Ca2Ga5Zn3 (Ibam)
functional: r2SCAN meta-GGA
permittivity at 633 nm (ε1): -1.6
permittivity at 633 nm (ε2): 29

Pt2Sn5 (R-3m)
functional: r2SCAN meta-GGA
permittivity at 633 nm (ε1): -5.7
permittivity at 633 nm (ε2): 34

MgIn5Sn (P4/mmm)
functional: r2SCAN meta-GGA
permittivity at 633 nm (ε1): -38
permittivity at 633 nm (ε2): 22

Ga5Rh3Y2 (Ibam)
functional: r2SCAN meta-GGA
permittivity at 633 nm (ε1): -0.09
permittivity at 633 nm (ε2): 18